At the r2SCAN+rVV10 level, the band of the Hf-O stretch of OH bonded to Hf (one mode per cell) at the reacting site after the step (O)2HfCl2* + H2O → (O)2HfCl(OH)* + HCl (earlier: HfCl4 binds at O-H and loses Cl as HCl, then the grafted group loses Cl as HCl to another O-H) on a-SiO2 terminated by OH at an areal density of 4.1 nm⁻² (1.5 nm² cell) (remark: one small patch, and a learned potential made the glass; the product may have lower forms; less sure, as it couples to atoms that were held) shows a proportion of the band due to the named motion of 79 %.